DFT results

Within r2SCAN+rVV10//rev-vdW-DF2, the reaction CCHCHCHC* + O* → CCHCCHC* + OH* on Co(0001) (remark: the same calculation in rev-vdW-DF2 missed its lab check; its magnetic state may differ from rev-vdW-DF2's) is found to have an activation barrier from the separately adsorbed reactants of 1.86 eV.
Within RPBE//rev-vdW-DF2, the reaction ScCp2Cl* + AlH3* → ScCp2* + AlH3Cl* on Al/Sc-terminated Al3Sc(111) (remark: a lower path, on which other bonds change too, may exist; only an estimate, as no saddle converged) is found to have an activation barrier from the separately adsorbed reactants of 1.02 eV.